Formula & Symmetry & Theory & Calculated band gap E$_g$ [eV] \\
\hline
ordered In$_{0.4}$Al$_{0.4}$Ga$_{0.2}$As & C2, no. 5 & HSE06@PBE & 1.43 \\